Computed values

According to r2SCAN, Cr4ThC4 (space group I4/m, no. 87) has a G of 108 GPa and a Young's modulus (Y) of 270 GPa.
At the r2SCAN+rVV10 level, AcO (space group P-3m1) shows an E_form of -2.99 eV/atom.
At the r2SCAN+rVV10 level, RhTl (space group P6/mmm) shows a volume of 20.4 Å3/atom.
According to r2SCAN, In6Hg3AuAg18 (space group C2/m, no. 12) has an E_form of -0.04 eV/atom.
At the r2SCAN+U level, V9TiO25 (space group P-1, no. 2) shows an E_form of -2.30 eV/atom.
According to r2SCAN, Ta3Re2 (space group I4/mmm) (no spin) has an E_form of -0.46 eV/atom.
At the r2SCAN level, the (041) surface plane of Cu5KSi3 (space group Cmcm, no. 63) shows a surface energy σ of 0.94 J m⁻².
According to r2SCAN, the (101) surface plane of ZnZrGe (space group Pnma, no. 62) has a surface energy σ of 1.30 J m⁻².